Task: estimate the PBEsol result for an Al2Cu(10-10) slab (space group No. 164) (film thickness 10.0 Å).
Answer: DOS within ~0.2 eV of E_F 0.355 states/eV per atom